Computed values

adatom of O on free-standing monolayer WSe2 (2H) under 2% biaxial compression
functional: dielectric-dependent range-separated hybrid r2SCAN
thermodynamically stable charge state with the Fermi level at mid-gap: 0.00 e
most positive thermodynamically stable charge: 0.00 e
most negative stable charge state: -1 e

Pca2₁ Hf₀.₅Zr₀.₅O₂ with Ca on 6.25% and Nb on 12.5% of the cation sites, unstressed, one Hf₁₃Zr₁₃Nb₄Ca₂O₆₄ SQS, uniform polarization inversion, polar → tetragonal → reversed polar
functional: HSE06 on r2SCAN+rVV10 geometries
remark: the tetragonal structure is no minimum here, so the path may pass by others
calculated band gap (at the transition state): 4.59 eV

amorphous In-Ga-Zn oxide (In:Ga:Zn = 3:1:1), In atom (bonded to 5 O; to 6 O without the defect; 2.23 Å from the defect) at an O vacancy (charge 0; the missing O was bonded to 3 In; nearest metals In at 1.7 Å, In at 1.8 Å, In at 2.2 Å, In at 3.2 Å and Ga at 3.6 Å)
functional: LAK on r2SCAN geometries
remark: such values missed their lab check, which had only other elements; a learned potential made the glass
indium-115 quadrupolar coupling C_Q: -325 MHz

gaseous Mo(iPr)F4, name: tetrafluoro(isopropyl)molybdenum
functional: ωB97M-V//ωB97X-D3(BJ)
remark: not checked against measurements; a ground state's spin is unsure; DFT may falsely share the charge between the ion's pieces
IE_ad (cation made up of loosely associated fragments): 8.50 eV